First-principles data

β-Si3N4(0001) with 6.0 Si-H and 6.0 NH per nm², reaction Si-H* + SiMe3(NMe2) → Si-NMe2* + SiHMe3 (SiMe3(NMe2) = (dimethylamino)trimethylsilane), 1.50 nm² cell; r²SCAN+rVV10; Si–N separation at the saddle point for the bond that forms: 1.93 Å; Si–H separation at the saddle point for the bond that forms: 1.61 Å; Si–H separation at the saddle point for the bond that breaks: 2.10 Å; Si–N separation at the saddle point for the bond that breaks: 2.05 Å; lower bound on the imaginary frequency along the reaction coordinate at the transition state: 191 1/cm; zero-point correction to the TS energy referenced to the separated reactants: 0.07 eV
amorphous Al$_{2}$O$_{3}$ surface bearing 7.2 OH groups per nm², reaction C4H12NSi* + H2O → C4H13NOSi + H* at a full inhibitor layer of bis(dimethylamino)dimethylsilane (bound by SiMe2(NMe2)2 + H* → SiC4H12N* + C2H7N; 1.8 per nm²), 1.11 nm² periodic slab, gas held at 10 Pa; transition-state theory on ωB97M-V//r²SCAN+rVV10 (remark: r2SCAN+rVV10 missed its lab check on layers' densities and losses; a higher saddle may lie on the way; one patch of a glass that a learned potential made; the slab has a lower form; with estimated vibrations); log10 of net reaction events per site per second at 150 °C, disregarding competing reactions: -13.3; log10 of net reaction events per site per second at 250 °C, disregarding competing reactions: -10.7; log10 of net reaction events per site per second at 350 °C, disregarding competing reactions: -8.8; log10 of net reaction events per site per second at 450 °C, disregarding competing reactions: -7.5